First-principles data

an O vacancy with added 2 F near the interface of orthorhombic HfO2(100) on amorphous SiO2, 0.3 Å into the orthorhombic HfO2 from interface 1 by r²SCAN (remark: one site in one model; involves a charge at which the stack's own anions bond to each other; the same calculation in HSE06 missed its lab check) -> transition level above valence band of orthorhombic HfO2 (+2/0) 0.61 eV